- bare ruthenium(0001), reaction Ru(tmm)(CO)3 → Ru(tmm)(CO)2* + CO* (Ru(tmm)(CO)3 = tricarbonyl(trimethylenemethane)ruthenium) at a full inhibitor layer of octylphosphonic acid (bound by OctPO3H2 → PC8H18O3* + ½ H2; 5.7 per nm²), 1.57 nm² cell: rev-vdW-DF2//r²SCAN+rVV10 (remark: not checked against measurements; a surface atom is drawn up, over an unknown barrier; an inhibitor lifts off the surface, over an unknown barrier; includes a rearrangement of the surface; other bonds change too; the top may be a constrained point on the way into the layer) ΔE_TS (vs. separated reactants) 7.46 eV, shift of the transition-state energy by the inhibitor, inhibited less uninhibited surface, each at its best site 10.80 eV
- amorphous HfO2 film surface with an areal OH density of 6.7/nm², reaction Hf(NMe2)4 → HfC8H24N4(H)* (in which the surface's O-H bond parts, with what it took from the surface in brackets; Hf(NMe2)4 = tetrakis(dimethylamido)hafnium) at a full inhibitor layer of pinacolborane (bound by HBpin + H* → BC6H12O2* + H2; 3.3 per nm²), 1.19 nm² cell: HSE06-D3(BJ)//r²SCAN+rVV10 (remark: not checked against measurements; a higher saddle may lie on the way; one patch of a glass that a learned potential made) ΔE_TS (vs. separated reactants) 2.85 eV, activation barrier relative to the adsorbed state 3.53 eV
- bare tungsten(110), reaction [C4H9S]* + Si2Cl6 → Cl* + [C4H9S]Si(SiCl3)Cl2 at a full inhibitor layer of butanethiol (bound by BuSH → C4H9S* + ½ H2; 6.1 per nm²), 1.48 nm² cell: r²SCAN+rVV10 (remark: not checked against measurements; an inhibitor lifts off the surface, over an unknown barrier; from a constrained structure, not a true saddle) ΔE_TS (vs. separated reactants) 3.18 eV, activation barrier relative to the adsorbed state 3.51 eV
- bare copper(111), reaction Ru(EtCp)2 → Ru(EtCp)* + EtCp* (Ru(EtCp)2 = bis(ethylcyclopentadienyl)ruthenium) at a full inhibitor layer of 1,2,4-triazole (bound by triazole → C2H2N3* + ½ H2; 5.4 per nm²), less one molecule per cell,, 1.48 nm² cell: rev-vdW-DF2//r²SCAN+rVV10 (remark: not checked against measurements; a lower path may exist; from a constrained structure, not a true saddle; the inhibitors move aside, over an unknown barrier) ΔE_TS (vs. separated reactants) 1.93 eV, activation barrier relative to the adsorbed state 2.60 eV